Calculated properties

Sr2ThO4 (Pbam), no spin / r²SCAN+rVV10 / volume 16.8 Å³/atom
(0 1 0) Zn3V2TeO10 surface (P2_1/c) / the study of adsorption in HSE06 (starting from r²SCAN's structures) / adsorption energy of OH by HSE06 1.88 eV
(0 0 1) Sr2Ga2O5 surface (Pbca) / r2SCAN meta-GGA / surface energy 1.15 J/m2
RbKTeO4 (Ama2) / r2SCAN meta-GGA / density 3.60 g/cm³ / energy above competing phases 32 meV/atom / cohesive energy 3.68 eV/atom
Bi2InO4F (C2/m) / r2SCAN meta-GGA / formation energy -1.66 eV/atom
Nb5Pt3O (P6_3/mcm) / r2SCAN meta-GGA / net magnetic moment 0.00 μB/atom
ErRh6Ge4 (P-6m2) / r2SCAN meta-GGA / volume 15.3 Å³/atom
Pb2SnO4 (P42/mbc) / G0W0 from r²SCAN (with r²SCAN's spin-orbit coupling added) / calculated least direct gap by G0W0 with spin-orbit coupling 3.74 eV / calculated excess of the least direct gap over the band gap by G0W0 with spin-orbit coupling 0.07 eV
CaPbAl4O8 (Imm2) / HSE06 hybrid DFT / calculated band gap 5.31 eV
(1 0 3) Pr3BiO4Br4 surface (P4mm) / r2SCAN meta-GGA / surface energy 0.52 J/m2
In2SeS2 (Cc) / r2SCAN meta-GGA / calculated least direct gap 1.03 eV
(10-10) wurtzite MgSe surface (P6_3mc) / r²SCAN+rVV10 / semilocal electron affinity 3.12 eV / semilocal ionisation energy 6.57 eV